First-principles data

dinickel silicide (Ni₂Si) (Pnma, No. 62), (102) slab, outer planes as cut: Ni/Si/Si/Si at depths of 0.0/0.2/0.3/0.4 Å, axes: 5.0 × 3.7 × 7.0 Å / RPBE//rev-vdW-DF2 (remark: not checked against measurements) / work function 4.60 eV; vs experimental value: Ni2Si (Pnma): work function 4.94 eV
dissociative electron capture by Co(CO)₂(NO)(PH₃) in the gas phase giving Co(CO)₂(PH₃) + NO⁻ / PBE0-D3(BJ)//ωB97X-D3(BJ) (remark: not checked against measurements) / thermochemical threshold energy at 0 K 1.76 eV
interstitial O near the interface of amorphous Al2O3 on amorphous InGaZn4O7, 5.4 Å into the amorphous Al2O3 from interface 2, bonded to 1 O at charge +2, bonded to 4 Al at charge -2 / TASK (remark: one site in one model; the defect moves or rebonds away from this site; the same calculation in HSE06 missed its lab check) / effective correlation energy U (charge +1) -0.05 eV
reaction Ru(cyclo[C(C(CH3)2)CHCHC(CH3)CHCH])(chd)* → Ru(chd)* + cyclo[C(C(CH3)2)CHCHC(CH3)CHCH]* on Ru(0001), chd: 1,3-cyclohexadiene / harmonic transition-state theory on r2SCAN+rVV10//rev-vdW-DF2 (remark: the same calculation in rev-vdW-DF2 missed its lab check on barriers; the path may not begin at the reactant's pose; no saddle was found on the path) / log10 of the backward rate constant in s⁻¹ (300 °C, per site at unit coverages) 3.6
intermediate for Si-N bond breaking in SiBN wet etching by aqueous F⁻ (cluster model Si(OH)₃-NHBH₂), 3 further explicit waters, etchant at 1 mol/L, associative path; at this point: adduct / ωB97M-V/SMD//B3LYP-D4 / Si-N Wiberg bond order (bond to the leaving group) 0.65 / intrinsic atomic orbital charge on the central Si 1.88 e / intrinsic atomic orbital charge on the leaving N -0.95 e / Si-F Wiberg bond order (new bond) 0.45
Sn₃Ca (Pm-3m, No. 221), structure optimized with r2SCAN / LAK + Boltzmann transport with a constant relaxation time (remark: the same calculation in r2SCAN missed its lab check on Hall coefficients for a constant mean free path; the lattice has imaginary phonons at 295 K in one or more functionals) / ordinary weak-field Hall coefficient at 295 K (negative if electron-like) 3.64 ×10⁻¹⁰ m³/C
calcium–chromium neutral-atom pair in isolation, Φ = V/V_C, with V_C the bare-nucleus Coulomb repulsion, lowest electronic state found / scalar-relativistic r2SCAN (remark: not checked against measurements) / screening function (0.5 Å apart) 0.0678 / screening function (0.6 Å apart) 0.0466 / screening function (0.7 Å apart) 0.0299 / screening function (0.8 Å apart) 0.0199 / screening function (0.9 Å apart) 0.0142 / screening function (1 Å apart) 0.0102
Ruddlesden-Popper Sr₂TiO₄ with 2 La and 2 Na substituting for Sr per 4 formula units, lowest arrangement found, stress-free, space group Cmm2, the ideal Ruddlesden-Popper cell's axes a ≤ b / PBEsol on r2SCAN+rVV10 geometries (remark: not checked against measurements) / mean Born effective charge of O along a -2.85 e / mean Born effective charge of O along b -2.86 e / mean Born effective charge of O along c -2.51 e